Calculated properties

Q: What does DFT (r2SCAN) give for a Ga atom (bonded to 4 O at 1.83 to 1.86 Å) in low-density a-InGaZnO4 (ρ = 5.24 g/cm³) (defect-free, melt-quenched sample 8) (remark: such values missed their lab check; a learned potential made the glass)?
A: The ⁷¹Ga quadrupole coupling C_Q (eQV_zz/h) is -12.5 MHz and the asymmetry parameter η of the electric field gradient tensor is 0.68.